Computed values

scalar-relativistic MP2 predicts that the He–N pair (neutral atoms, isolated) (lowest electronic state found, head-on collision, vs. center-of-mass energy) (remark: not checked against measurements) has a distance of closest approach at 1 eV of 1.653 angstrom, a distance of closest approach at 3 eV of 1.347 angstrom, a distance of closest approach at 10 eV of 0.745 angstrom, a distance of closest approach at 30 eV of 0.549 angstrom, a distance of closest approach at 100 eV of 0.375 angstrom and a distance of closest approach at 300 eV of 0.235 angstrom. scalar-relativistic r²SCAN gives the V–Zn pair (neutral atoms, isolated) (lowest electronic state found, head-on collision, vs. center-of-mass energy) (remark: not checked against measurements) a distance of closest approach at 300 eV of 0.731 angstrom, a distance of closest approach at 1000 eV of 0.523 angstrom and a distance of closest approach at 3000 eV of 0.3646 angstrom. scalar-relativistic LDA predicts that the Ne–V pair (neutral atoms, isolated) (lowest electronic state found, head-on collision, vs. center-of-mass energy) (remark: not checked against measurements) has a distance of closest approach at 1000 eV of 0.3992 angstrom and a distance of closest approach at 3000 eV of 0.247 angstrom. scalar-relativistic r²SCAN gives the Xe–Au pair (neutral atoms, isolated) (lowest electronic state found, head-on collision, vs. center-of-mass energy) (remark: not checked against measurements) a distance of closest approach at 1000 eV of 0.778 angstrom and a distance of closest approach at 3000 eV of 0.572 angstrom. scalar-relativistic ωB97M-V gives the Sn–Bi pair (neutral atoms, isolated) (lowest electronic state found, head-on collision, vs. center-of-mass energy) (remark: not checked against measurements) a distance of closest approach at 300 eV of 1.045 angstrom, a distance of closest approach at 1000 eV of 0.783 angstrom and a distance of closest approach at 3000 eV of 0.574 angstrom. scalar-relativistic MP2 predicts that the Sr–Pd pair (neutral atoms, isolated) (lowest electronic state found, head-on collision, vs. center-of-mass energy) (remark: not checked against measurements) has a distance of closest approach at 1 eV of 1.845 angstrom, a distance of closest approach at 3 eV of 1.753 angstrom, a distance of closest approach at 10 eV of 1.588 angstrom, a distance of closest approach at 30 eV of 1.385 angstrom, a distance of closest approach at 100 eV of 1.135 angstrom and a distance of closest approach at 300 eV of 0.910 angstrom. scalar-relativistic PBE0 gives the As–Tl pair (neutral atoms, isolated) (lowest electronic state found, head-on collision, vs. center-of-mass energy) (remark: not checked against measurements) a distance of closest approach at 300 eV of 0.938 angstrom, a distance of closest approach at 1000 eV of 0.695 angstrom and a distance of closest approach at 3000 eV of 0.510 angstrom. scalar-relativistic MP2 predicts that the K–Ag pair (neutral atoms, isolated) (lowest electronic state found, head-on collision, vs. center-of-mass energy) (remark: not checked against measurements) has a distance of closest approach at 1000 eV of 0.586 angstrom and a distance of closest approach at 3000 eV of 0.3981 angstrom. scalar-relativistic CCSD(T) gives the Kr–Mo pair (neutral atoms, isolated) (lowest electronic state found, head-on collision, vs. center-of-mass energy) (remark: not checked against measurements) a distance of closest approach at 3000 eV of 0.4602 angstrom. scalar-relativistic LDA gives the Fe–Sn pair (neutral atoms, isolated) (lowest electronic state found, head-on collision, vs. center-of-mass energy) (remark: not checked against measurements) a distance of closest approach at 1 eV of 1.795 angstrom, a distance of closest approach at 3 eV of 1.721 angstrom, a distance of closest approach at 10 eV of 1.563 angstrom, a distance of closest approach at 30 eV of 1.352 angstrom, a distance of closest approach at 100 eV of 1.095 angstrom and a distance of closest approach at 300 eV of 0.847 angstrom. scalar-relativistic CCSD(T) predicts that an isolated pair of neutral Mo and Sn atoms (lowest electronic state found, head-on collision, by centre-of-mass energy) (remark: not checked against measurements) has a distance of closest approach at 3000 eV of 0.501 angstrom. scalar-relativistic Hartree-Fock predicts that the K–Mo pair (neutral atoms, isolated) (lowest electronic state found, head-on collision, vs. center-of-mass energy) (remark: not checked against measurements) has a distance of closest approach at 1000 eV of 0.566 angstrom and a distance of closest approach at 3000 eV of 0.3866 angstrom.